Computed values

Formula & System & Method & Remark & Result \\
\hline
amorphous In-Ga mixed oxide with a molar In-to-Ga ratio of 1:2 & In atom (bonded to 6 O; 3.37 Å from the defect) at interstitial H (charge -1; as H on metal; nearest metals Ga at 1.8 Å, In at 2.0 Å, In at 2.7 Å, Ga at 3.2 Å and In at 3.4 Å) & HSE06 on r2SCAN geometries & such values missed their lab check, which had only other elements; a learned potential made the glass; usually not the lowest form at this charge & nuclear quadrupole interaction constant C_Q(¹¹⁵In) -153 MHz \\
dissociation of SiClI* into SiCl* and I* on the Si-terminated HfSi(210) surface (lattice parameters b < c < a) & - & optB88-vdW//rev-vdW-DF2 & the same calculation in rev-vdW-DF2 missed its lab check & activation energy (Ea) relative to the adsorbed reactant state 0.09 eV \\
AlN & Hf(Al)-Ga(Al), charge 0, spin 1/2, about C1 symmetry, nucleus: Al with 4 N at 1.87 to 1.89 Å, 3.27 Å from the atom with the most spin & HSE06 & - & aluminum-27 nuclear quadrupole coupling eQV_zz/h 1.34 MHz; η_EFG 0.28; ∫(ρ↑ − ρ↓) dV over the atom's Voronoi cell 0.009 electrons; atomic s spin population ρs (PAW sphere) 0.004 electrons; p contribution to the site's PAW-sphere spin magnetisation 0.003 electrons; d-orbital spin population in the atom's PAW sphere 0.001 electrons \\
Mo substituting for Ni at the (101) twin boundary in MnP-type NiSi & 1.98 solute atoms per nm² & r2SCAN & a lower structure may exist; the solute changed the boundary's structure; the functionals differ on the solute's moment & m_Mo, magnetic moment of the Mo solute 0.47 Bohr magnetons \\
O_i close to the Si(001)–HfSiO4 boundary & 0.8 Å into the Si from interface 2, the lower (001) face of Si against HfSiO4, bonded to 2 Si at charge 0, bonded to 1 Hf + 1 Si at charge -2 & HSE06 & one site in one model; includes a wider rearrangement of the stack; the defect moves or rebonds away from this site; its depth differs with its charge; this method missed its lab check & U_eff (q = -1) -2.58 eV \\
amorphous multicomponent oxide with In, Ga and Zn cations in a mole ratio of 4:2:3 & O atom (bonded to 3 In; 3.51 Å from the defect) at an O vacancy holding one H (charge -1; as H on metal; the missing O was bonded to 3 In and 1 Zn; nearest metals In at 2.0 Å, In at 2.0 Å, Zn at 2.3 Å, In at 2.7 Å and Zn at 3.2 Å) & HSE06 on r2SCAN geometries & such values missed their lab check; a learned potential made the glass; it may ionize in a larger cell; metals trap two of the electrons, and in HSE06 such forms are almost never as stable as charge +1 & NQCC C_Q for ¹⁷O 4.27 MHz \\
amorphous GeS2 & reaction Ge-S + H2 → Ge-H + H-S of one molecule with one Ge-S bond, at one 2.25 Å bond picked for a low transition state, with the attacked Ge bonded to 4 S, and the leaving S to 2 Ge at an angle of 104° to the bond & r2SCAN+rVV10 & this method missed its lab check on reaction energies; a learned potential made the glass; other bonds change too; includes a lasting rearrangement of the glass & reaction energy ΔE referenced to the isolated molecule and the bare glass, negative if favorable -0.14 eV \\
bare Re(0001) & ordered monolayer of the amine C18H39N (R-NH2 → RNH2*, R = octadecyl), 3.81 molecules per nm², 1 per cell & r2SCAN+rVV10 on rev-vdW-DF2 geometries & this kind of calculation missed its lab check; such changes were mostly too negative & work function shift relative to the uncoated surface -2.75 eV \\
amorphous In-Zn mixed oxide with a molar In-to-Zn ratio of 1:3 & O atom (neighbours Zn at 1.97 Å (which has 4 O), Zn at 2.02 Å (4 O), Zn at 2.04 Å (4 O), In at 2.22 Å (6 O)), undefected host, quenched structure no. 5, broadening width 1 eV, energies corrected to reproduce the experimental peak in ZnO & LAK with a full core hole on r2SCAN geometries & not checked against measurements; a learned potential made the glass & cross section at the 1st of 2 maxima in the O K-edge NEXAFS spectrum 1.14 Mb; X-ray absorption cross-section σ at the 2nd of 2 O K-edge peaks 0.42 Mb \\
a-SiO2 with 4.1 OH/nm² & etch step (*O)3SiF + HF(g) → (*O)2SiF2 + *OH (HF breaking the Si-O back bond), Si site with initial d(Si–F) = 1.59 Å and d(Si–O) = 1.60, 1.63, 1.63 Å, 1.45 nm² supercell & transition-state theory on rev-vdW-DF2//r2SCAN+rVV10 & r2SCAN+rVV10 missed its lab check on barriers; one patch of a glass that a learned potential made; one site of one small amorphous model; the reference surface relaxed to a lower form; the surface is metastable, as it has a lower form & base-10 logarithm of the forward rate constant in s⁻¹ at 25 °C, with the adsorbed state as the initial state -6.2; base-10 logarithm of the forward rate constant in s⁻¹ at 600 °C, with the adsorbed state as the initial state 6.1 \\
amorphous In-Ga-Zn oxide (In:Ga:Zn = 2:1:1) & O atom (neighbours In at 2.10 Å (which has 6 O), In at 2.15 Å (5 O), In at 2.19 Å (4 O), In at 2.25 Å (5 O)), defect-free, quenched sample 7, 1 eV broadening, energy scale calibrated to ZnO's measured peak & LAK with a full core hole on r2SCAN geometries & such values missed their lab check; a learned potential made the glass & O K-edge absorption onset at a cross section of 0.25 Mb 531.61 eV; center of gravity of the O K-edge absorption from 528 to 548 eV 538.46 eV; O K-edge XAS peak position (1st of 5 peaks) 533.2 eV; O K-edge absorption peak energy (2nd of 5 peaks) 537.6 eV; position of the 3rd of 5 oxygen K-edge X-ray absorption peaks 539.3 eV; O K-edge XANES peak energy (peak 4 of 5) 543.4 eV \\
the aqueous cleavage of the Si-O bond of Si(OH)3-OH by water (helped by H2PO4⁻) & 3 further explicit waters, etchant at 1 mol/L, associative path & r2SCAN-D4/SMD//B3LYP-D4 & this method missed its lab check; in ωB97M-V/SMD it lies below a neighboring minimum, so is no barrier from that side & Gibbs free energy of the first transition state (Si-O bond formation and H transfer) relative to the separated reactants at 25 °C 44.8 kJ mol⁻¹ \\